Computed values

| formula | space group | case | functional | remark | result |
|---|---|---|---|---|---|
| SrMgZn2Si2(11-20) slab | P-3m1, trigonal | 4.2-Å-thick slab | PBEsol | - | workfunction 3.8 eV |
| L12 CrPt3 | Pm-3m, cubic | Cr-site Ag (AgCr), 1 in every 8 substituted | LDA (VWN) | doubtful | net spin magnetisation per cell 16.84 μB |
| BiInTe3 | P21/m, monoclinic | 2D slab, 2 ML | rVV10 | - | valence band maximum below the vacuum level 5.1 eV |
| Sr2Pd4PSb3 | P-4m2, tetragonal | P-site Te (TeP), 1 in every 4 substituted | HSE06 | - | density of electronic states g(E) within roughly 0.4 eV on either side of the Fermi level 0.384 states/eV per atom |
| HfCu2Al | P63/mmc, hexagonal | neutral Al on the Hf site (AlHf), 32-site supercell | HSE06 | - | density of electronic states g(E) within roughly 0.4 eV on either side of the Fermi level 0.292 states/eV per atom |
| Cu2Ag2Al3 | P1 | - | PET-MAD-S 1.6 (machine-learned potential) | - | Hill shear modulus 27.38 GPa; VRH-averaged elastic modulus E 74.98 GPa; highest zone-center phonon frequency of the computed cell 316.8 cm-1; energy relative to the composition-weighted average of Ag4Al3 and Cu4Al3 in their R3 forms 32.61 meV atom⁻¹; Poisson's ratio (Voigt–Reuss–Hill average) 0.369; longitudinal wave velocity of the polycrystalline aggregate 4.406 km s⁻¹ |
| InGa3Al2Sb6 | C2, monoclinic | neutral Sb on the Ga site (SbGa) (site 1 of 3), 36-atom simulation cell, with respect to the elemental phases | PET-OMat-S (machine-learned potential) | - | formation energy 1.4 eV |
| TiNi2ZnAl4 | I4/mmm | Nb substituting for Ti, 1 in 4 | r2SCAN+SOC | - | density of electronic states g(E) within roughly 0.4 eV on either side of the Fermi level 0.370 states/eV per atom |
| CaTiIr2Ge | I-4m2 | - | LDA | - | density of electronic states g(E) within roughly 0.2 eV on either side of the Fermi level 0.704 states/eV per atom |
| layered lithium niobite | - | Li-site Mg (MgLi), 1 in every 8 substituted | MS2 | doubtful: it includes the strain energy of another functional's geometry | substitution energy 1.6 eV |
| MgRuFeP2 | I-4m2 | neutral Fe-on-Mg antisite, 25-atom cell | LDA | - | density of electronic states g(E) within roughly 0.4 eV on either side of the Fermi level 0.609 states/eV per atom; electron spin polarization in an energy window around EF -10.74 %; net spin magnetisation per cell 3.841 μB; largest atomic spin magnetic moment 3.113 μB |
| Ca4Cu3Al | Pmm2 | Li substituting for Cu (site 1 of 3), 1 in 12 | PET-OMAD-S (machine-learned potential) | - | substitution energy 0.3 eV |
| CdZn2HgTe4 | I-4, tetragonal | - | r2SCAN | - | bulk elastic modulus 45 GPa |
| Zn2GaNO2 | Cmc21, orthorhombic | Ga-site Ge (GeGa), 1 in every 6 substituted | LDA | - | theoretical largest energy gap near the Fermi level 1.052 eV; theoretical energy of the lowest unoccupied state relative to the highest occupied state 0.000 eV |
| LaRhAsF | P4/nmm, tetragonal | - | PBEsol | doubtful: the average over energy may be far from the value at the Fermi level itself, and can even change the other way | density of electronic states g(E) within roughly 0.2 eV on either side of the Fermi level 0.431 states/eV per atom |
| TiVAl2 | P4/mmm | Nb substituting for Ti, 1 in 9 | MACE-MPA-0 (machine-learned potential) | - | substitution energy 0.0 eV |